[DFT-PBE] HfZrSi2 in Pmc21, No. 26: E_form = -0.88 eV per atom
[DFT-PBEsol] K4PtNi in R-3m, No. 166: E_form = 0.48 eV per atom
[r2SCAN+rVV10] HfZr2S6 in C2/m (remark: doubtful: it includes the strain energy of another functional's geometry): E_form = -1.87 eV per atom
[DFT-r2SCAN] Ti3Co2NiSi3 in Amm2, No. 38 (remark: doubtful: it includes the strain energy of another functional's geometry): E_form = -0.77 eV per atom
[PET-MAD-S 1.6 (machine-learned potential)] Li4Zn4SbP3 in P-43m, No. 215: E_form = -0.58 eV per atom
[PET-OMAD-S (machine-learned potential)] Pd8SnPb3Ge4 in Cm, No. 8: E_form = -0.43 eV per atom
[SevenNet-l3i5 (machine-learned potential)] B6As2PSb3 in P31m, No. 157: E_form = 0.19 eV per atom
[SevenNet-l3i5 (machine-learned potential)] ZnTi4As4Se in I4/mmm, No. 139: E_form = -0.55 eV per atom
[optB86b-vdW] HfPtGe2 in Pmn21, No. 31 (remark: doubtful: it includes the strain energy of another functional's geometry): E_form = -0.51 eV per atom
[WC] Si7C6Ge in Cm (remark: doubtful: it includes the strain energy of another functional's geometry): E_form = -0.07 eV per atom
[DFT (LDA)] HfTi4S5Se5 in P3m1, No. 156: E_form = -1.33 eV per atom
[DFT-PBEsol] Ti3ZrO8 in P-42m: E_form = -3.17 eV per atom
[r2SCAN+rVV10] 2H-tungsten telluride in P63/mmc, No. 194, sheet, 1L (remark: doubtful: it includes the strain energy of another functional's geometry): E_form = 0.00 eV per atom
[DFT (LDA)] ScBi2FeO6 in R3, No. 146 (remark: not the ground state; doubtful: it includes the strain energy of another functional's geometry): E_form = -1.96 eV per atom
[vdW-DF-C09] GeSi2N4 in Pm, No. 6 (remark: doubtful: it includes the strain energy of another functional's geometry): E_form = -0.97 eV per atom
[DFT-PBE] PbSiGe2 in R3m (remark: doubtful: it includes the strain energy of another functional's geometry): E_form = 0.26 eV per atom
[rev-vdW-DF2] Hf3S4Se2 in C2/m, No. 12 (remark: doubtful: it includes the strain energy of another functional's geometry): E_form = -1.67 eV per atom
[DFT-PBEsol] TaWN2 in Cm, No. 8: E_form = -0.52 eV per atom
[r2SCAN+D3(BJ)] ScInN2 in R-3m, No. 166: E_form = -1.11 eV per atom
[PBE+D3(BJ)] Sb4Se3Te3 in Pm, No. 6, sheet, 1L: E_form = -0.10 eV per atom
[DFT-PBE] RuNiCu in I4mm, No. 107: E_form = 0.17 eV per atom
[PBE+D3(BJ)] Sn2Ge3Si3 in P3m1, No. 156: E_form = 0.10 eV per atom
[DFT-PBEsol] Co3Ni3Cd2N2 in Pmmm: E_form = -0.09 eV per atom
[DFT (LDA)] ScGaAl2O6 in R3: E_form = -3.20 eV per atom